Relaxed structures from a DFT study of C2H6 adsorbed on Rh(100)

They can include metastable forms and reference structures, such as a clean host or a free molecule. Learned potentials proposed many of the starting structures, and made any amorphous part.

A slab (C2H6Rh80), relaxed in rev-vdW-DF2 with the first 48 atoms held:
88
Lattice="10.7803 0 0 0 10.7803 0 0 0 25" pbc="T T F"
Rh 0 0 6
Rh 2.695 0 6
Rh 5.39 0 6
Rh 8.085 0 6
Rh 0 2.695 6
Rh 2.695 2.695 6
Rh 5.39 2.695 6
Rh 8.085 2.695 6
Rh 0 5.39 6
Rh 2.695 5.39 6
Rh 5.39 5.39 6
Rh 8.085 5.39 6
Rh 0 8.085 6
Rh 2.695 8.085 6
Rh 5.39 8.085 6
Rh 8.085 8.085 6
Rh 1.347 1.347 7.906
Rh 4.043 1.347 7.906
Rh 6.738 1.347 7.906
Rh 9.433 1.347 7.906
Rh 1.347 4.043 7.906
Rh 4.043 4.043 7.906
Rh 6.738 4.043 7.906
Rh 9.433 4.043 7.906
Rh 1.347 6.738 7.906
Rh 4.043 6.738 7.906
Rh 6.738 6.738 7.906
Rh 9.433 6.738 7.906
Rh 1.347 9.433 7.906
Rh 4.043 9.433 7.906
Rh 6.738 9.433 7.906
Rh 9.433 9.433 7.906
Rh 0 0 9.811
Rh 2.695 0 9.811
Rh 5.39 0 9.811
Rh 8.085 0 9.811
Rh 0 2.695 9.811
Rh 2.695 2.695 9.811
Rh 5.39 2.695 9.811
Rh 8.085 2.695 9.811
Rh 0 5.39 9.811
Rh 2.695 5.39 9.811
Rh 5.39 5.39 9.811
Rh 8.085 5.39 9.811
Rh 0 8.085 9.811
Rh 2.695 8.085 9.811
Rh 5.39 8.085 9.811
Rh 8.085 8.085 9.811
Rh 1.346 1.347 11.733
Rh 4.041 1.346 11.73
Rh 6.739 1.348 11.734
Rh 9.431 1.349 11.736
Rh 1.347 4.043 11.733
Rh 4.044 4.044 11.734
Rh 6.738 4.043 11.738
Rh 9.432 4.042 11.734
Rh 1.349 6.739 11.733
Rh 4.044 6.736 11.736
Rh 6.737 6.737 11.734
Rh 9.434 6.739 11.73
Rh 1.347 9.433 11.734
Rh 4.041 9.431 11.733
Rh 6.738 9.433 11.733
Rh 9.434 9.434 11.733
Rh 5.379 2.686 13.549
Rh 8.096 5.399 13.549
Rh -0.001 0 13.557
Rh 2.695 0 13.557
Rh 5.39 -0.001 13.555
Rh 0.004 2.696 13.557
Rh 2.694 2.695 13.556
Rh 8.088 2.695 13.571
Rh 0.001 5.39 13.556
Rh 2.691 5.389 13.557
Rh 5.387 5.39 13.571
Rh 0 8.085 13.557
Rh 2.696 8.085 13.557
Rh 5.391 8.089 13.557
Rh 8.085 8.086 13.555
Rh 8.084 10.777 13.557
H 7.651 3.163 15.884
H 5.815 4.932 15.881
H 6.217 2.585 16.768
C 7.014 3.343 16.781
C 6.456 4.759 16.776
H 7.253 5.517 16.754
H 7.651 3.157 17.659
H 5.822 4.952 17.655

A slab (C2H6Rh80), relaxed in rev-vdW-DF2 with the first 48 atoms held:
88
Lattice="10.7803 0 0 0 10.7803 0 0 0 25" pbc="T T F"
Rh 0 0 6
Rh 2.695 0 6
Rh 5.39 0 6
Rh 8.085 0 6
Rh 0 2.695 6
Rh 2.695 2.695 6
Rh 5.39 2.695 6
Rh 8.085 2.695 6
Rh 0 5.39 6
Rh 2.695 5.39 6
Rh 5.39 5.39 6
Rh 8.085 5.39 6
Rh 0 8.085 6
Rh 2.695 8.085 6
Rh 5.39 8.085 6
Rh 8.085 8.085 6
Rh 1.347 1.347 7.906
Rh 4.043 1.347 7.906
Rh 6.738 1.347 7.906
Rh 9.433 1.347 7.906
Rh 1.347 4.043 7.906
Rh 4.043 4.043 7.906
Rh 6.738 4.043 7.906
Rh 9.433 4.043 7.906
Rh 1.347 6.738 7.906
Rh 4.043 6.738 7.906
Rh 6.738 6.738 7.906
Rh 9.433 6.738 7.906
Rh 1.347 9.433 7.906
Rh 4.043 9.433 7.906
Rh 6.738 9.433 7.906
Rh 9.433 9.433 7.906
Rh 0 0 9.811
Rh 2.695 0 9.811
Rh 5.39 0 9.811
Rh 8.085 0 9.811
Rh 0 2.695 9.811
Rh 2.695 2.695 9.811
Rh 5.39 2.695 9.811
Rh 8.085 2.695 9.811
Rh 0 5.39 9.811
Rh 2.695 5.39 9.811
Rh 5.39 5.39 9.811
Rh 8.085 5.39 9.811
Rh 0 8.085 9.811
Rh 2.695 8.085 9.811
Rh 5.39 8.085 9.811
Rh 8.085 8.085 9.811
Rh 1.346 1.347 11.732
Rh 4.043 1.349 11.732
Rh 6.739 1.347 11.732
Rh 9.433 1.347 11.734
Rh 1.349 4.043 11.735
Rh 4.043 4.045 11.739
Rh 6.736 4.043 11.734
Rh 9.433 4.042 11.732
Rh 1.349 6.737 11.734
Rh 4.042 6.735 11.739
Rh 6.736 6.737 11.734
Rh 9.433 6.739 11.732
Rh 1.346 9.433 11.732
Rh 4.043 9.432 11.732
Rh 6.739 9.433 11.732
Rh 9.433 9.434 11.734
Rh 0 0 13.557
Rh 2.695 0 13.555
Rh 5.39 0 13.555
Rh 8.085 0 13.557
Rh 0.001 2.696 13.557
Rh 2.696 2.688 13.554
Rh 5.39 2.689 13.554
Rh 8.085 2.696 13.557
Rh 2.682 5.393 13.575
Rh 5.404 5.387 13.575
Rh 8.091 5.39 13.554
Rh 10.775 5.39 13.554
Rh 0.001 8.085 13.557
Rh 2.695 8.092 13.554
Rh 5.389 8.092 13.555
Rh 8.084 8.085 13.557
H 5.301 5.216 15.836
H 2.768 5.592 15.82
H 3.193 4.093 16.694
C 3.301 5.187 16.717
C 4.758 5.62 16.726
H 4.866 6.714 16.704
H 5.296 5.235 17.605
H 2.751 5.573 17.588

A slab (C2H6Rh80), relaxed in rev-vdW-DF2 with the first 48 atoms held:
88
Lattice="10.7803 0 0 0 10.7803 0 0 0 25" pbc="T T F"
Rh 0 0 6
Rh 2.695 0 6
Rh 5.39 0 6
Rh 8.085 0 6
Rh 0 2.695 6
Rh 2.695 2.695 6
Rh 5.39 2.695 6
Rh 8.085 2.695 6
Rh 0 5.39 6
Rh 2.695 5.39 6
Rh 5.39 5.39 6
Rh 8.085 5.39 6
Rh 0 8.085 6
Rh 2.695 8.085 6
Rh 5.39 8.085 6
Rh 8.085 8.085 6
Rh 1.347 1.347 7.906
Rh 4.043 1.347 7.906
Rh 6.738 1.347 7.906
Rh 9.433 1.347 7.906
Rh 1.347 4.043 7.906
Rh 4.043 4.043 7.906
Rh 6.738 4.043 7.906
Rh 9.433 4.043 7.906
Rh 1.347 6.738 7.906
Rh 4.043 6.738 7.906
Rh 6.738 6.738 7.906
Rh 9.433 6.738 7.906
Rh 1.347 9.433 7.906
Rh 4.043 9.433 7.906
Rh 6.738 9.433 7.906
Rh 9.433 9.433 7.906
Rh 0 0 9.811
Rh 2.695 0 9.811
Rh 5.39 0 9.811
Rh 8.085 0 9.811
Rh 0 2.695 9.811
Rh 2.695 2.695 9.811
Rh 5.39 2.695 9.811
Rh 8.085 2.695 9.811
Rh 0 5.39 9.811
Rh 2.695 5.39 9.811
Rh 5.39 5.39 9.811
Rh 8.085 5.39 9.811
Rh 0 8.085 9.811
Rh 2.695 8.085 9.811
Rh 5.39 8.085 9.811
Rh 8.085 8.085 9.811
Rh 1.348 1.345 11.739
Rh 4.041 1.347 11.734
Rh 6.738 1.349 11.732
Rh 9.434 1.347 11.734
Rh 1.348 4.042 11.732
Rh 4.044 4.043 11.732
Rh 6.738 4.043 11.734
Rh 9.431 4.043 11.732
Rh 1.348 6.739 11.732
Rh 4.044 6.737 11.732
Rh 6.738 6.737 11.734
Rh 9.431 6.737 11.732
Rh 1.347 9.435 11.739
Rh 4.041 9.433 11.734
Rh 6.737 9.432 11.732
Rh 9.434 9.434 11.734
Rh 2.708 0.003 13.574
Rh 5.395 0 13.554
Rh 8.079 0 13.553
Rh 0.001 2.702 13.554
Rh 2.695 2.701 13.554
Rh 5.389 2.695 13.557
Rh 8.086 2.694 13.557
Rh 0 5.391 13.555
Rh 2.695 5.39 13.555
Rh 5.39 5.39 13.557
Rh 8.085 5.39 13.557
Rh 0 8.078 13.554
Rh 2.694 8.079 13.555
Rh 5.389 8.086 13.557
Rh 8.086 8.086 13.557
Rh 10.767 10.778 13.576
H 2.586 0.172 15.848
H 0.055 10.565 15.806
C 0.575 0.207 16.703
H 0.462 1.3 16.662
H 2.145 9.467 16.733
C 2.034 10.561 16.737
H 2.558 0.181 17.617
H 0.014 10.612 17.572

A slab (C2H6Rh80), relaxed in rev-vdW-DF2 with the first 48 atoms held:
88
Lattice="10.7803 0 0 0 10.7803 0 0 0 25" pbc="T T F"
Rh 0 0 6
Rh 2.695 0 6
Rh 5.39 0 6
Rh 8.085 0 6
Rh 0 2.695 6
Rh 2.695 2.695 6
Rh 5.39 2.695 6
Rh 8.085 2.695 6
Rh 0 5.39 6
Rh 2.695 5.39 6
Rh 5.39 5.39 6
Rh 8.085 5.39 6
Rh 0 8.085 6
Rh 2.695 8.085 6
Rh 5.39 8.085 6
Rh 8.085 8.085 6
Rh 1.347 1.347 7.906
Rh 4.043 1.347 7.906
Rh 6.738 1.347 7.906
Rh 9.433 1.347 7.906
Rh 1.347 4.043 7.906
Rh 4.043 4.043 7.906
Rh 6.738 4.043 7.906
Rh 9.433 4.043 7.906
Rh 1.347 6.738 7.906
Rh 4.043 6.738 7.906
Rh 6.738 6.738 7.906
Rh 9.433 6.738 7.906
Rh 1.347 9.433 7.906
Rh 4.043 9.433 7.906
Rh 6.738 9.433 7.906
Rh 9.433 9.433 7.906
Rh 0 0 9.811
Rh 2.695 0 9.811
Rh 5.39 0 9.811
Rh 8.085 0 9.811
Rh 0 2.695 9.811
Rh 2.695 2.695 9.811
Rh 5.39 2.695 9.811
Rh 8.085 2.695 9.811
Rh 0 5.39 9.811
Rh 2.695 5.39 9.811
Rh 5.39 5.39 9.811
Rh 8.085 5.39 9.811
Rh 0 8.085 9.811
Rh 2.695 8.085 9.811
Rh 5.39 8.085 9.811
Rh 8.085 8.085 9.811
Rh 1.349 1.348 11.732
Rh 4.043 1.347 11.734
Rh 6.737 1.347 11.734
Rh 9.432 1.347 11.732
Rh 1.347 4.044 11.734
Rh 4.043 4.041 11.732
Rh 6.737 4.041 11.732
Rh 9.433 4.044 11.734
Rh 1.345 6.738 11.739
Rh 4.042 6.738 11.732
Rh 6.739 6.738 11.732
Rh 9.435 6.737 11.739
Rh 1.347 9.431 11.734
Rh 4.043 9.434 11.732
Rh 6.737 9.434 11.732
Rh 9.433 9.431 11.734
Rh 0 0.006 13.554
Rh 2.695 -0.001 13.557
Rh 5.39 0 13.557
Rh 8.086 -0.001 13.557
Rh 0 2.69 13.554
Rh 2.694 2.696 13.557
Rh 5.39 2.695 13.557
Rh 8.086 2.696 13.557
Rh 2.701 5.391 13.555
Rh 5.39 5.391 13.555
Rh 8.079 5.391 13.554
Rh 10.778 5.377 13.574
Rh 0.003 8.099 13.575
Rh 2.701 8.085 13.554
Rh 5.39 8.085 13.555
Rh 8.078 8.085 13.554
H 10.587 5.477 15.831
H 0.184 8.011 15.821
H 1.292 5.913 16.721
C 0.197 6.021 16.727
C 10.546 7.478 16.711
H 9.452 7.586 16.672
H 10.58 5.483 17.6
H 0.137 8.028 17.589

A slab (C2H6Rh80), relaxed in rev-vdW-DF2 with the first 48 atoms held:
88
Lattice="10.7803 0 0 0 10.7803 0 0 0 25" pbc="T T F"
Rh 0 0 6
Rh 2.695 0 6
Rh 5.39 0 6
Rh 8.085 0 6
Rh 0 2.695 6
Rh 2.695 2.695 6
Rh 5.39 2.695 6
Rh 8.085 2.695 6
Rh 0 5.39 6
Rh 2.695 5.39 6
Rh 5.39 5.39 6
Rh 8.085 5.39 6
Rh 0 8.085 6
Rh 2.695 8.085 6
Rh 5.39 8.085 6
Rh 8.085 8.085 6
Rh 1.347 1.347 7.906
Rh 4.043 1.347 7.906
Rh 6.738 1.347 7.906
Rh 9.433 1.347 7.906
Rh 1.347 4.043 7.906
Rh 4.043 4.043 7.906
Rh 6.738 4.043 7.906
Rh 9.433 4.043 7.906
Rh 1.347 6.738 7.906
Rh 4.043 6.738 7.906
Rh 6.738 6.738 7.906
Rh 9.433 6.738 7.906
Rh 1.347 9.433 7.906
Rh 4.043 9.433 7.906
Rh 6.738 9.433 7.906
Rh 9.433 9.433 7.906
Rh 0 0 9.811
Rh 2.695 0 9.811
Rh 5.39 0 9.811
Rh 8.085 0 9.811
Rh 0 2.695 9.811
Rh 2.695 2.695 9.811
Rh 5.39 2.695 9.811
Rh 8.085 2.695 9.811
Rh 0 5.39 9.811
Rh 2.695 5.39 9.811
Rh 5.39 5.39 9.811
Rh 8.085 5.39 9.811
Rh 0 8.085 9.811
Rh 2.695 8.085 9.811
Rh 5.39 8.085 9.811
Rh 8.085 8.085 9.811
Rh 1.347 1.349 11.733
Rh 4.041 1.348 11.732
Rh 6.738 1.347 11.732
Rh 9.434 1.348 11.732
Rh 1.347 4.042 11.734
Rh 4.041 4.043 11.732
Rh 6.738 4.044 11.732
Rh 9.434 4.043 11.732
Rh 1.348 6.737 11.732
Rh 4.045 6.738 11.735
Rh 6.738 6.74 11.739
Rh 9.431 6.739 11.734
Rh 1.347 9.434 11.732
Rh 4.044 9.432 11.734
Rh 6.737 9.431 11.739
Rh 9.431 9.433 11.735
Rh -0.001 -0.001 13.557
Rh 2.696 0 13.557
Rh 5.39 0.007 13.554
Rh 8.085 0.007 13.554
Rh 0 2.695 13.557
Rh 2.695 2.695 13.557
Rh 5.39 2.695 13.555
Rh 8.085 2.696 13.555
Rh -0.001 5.391 13.557
Rh 2.696 5.391 13.557
Rh 5.391 5.384 13.555
Rh 8.085 5.384 13.555
Rh 0.005 8.085 13.554
Rh 2.689 8.085 13.554
Rh 5.377 8.087 13.575
Rh 8.098 8.082 13.574
H 7.997 7.968 15.843
H 5.464 8.345 15.814
H 7.564 9.504 16.643
C 5.997 7.981 16.727
C 7.455 8.411 16.714
H 5.888 6.888 16.754
H 7.994 8.067 17.61
H 5.449 8.407 17.581
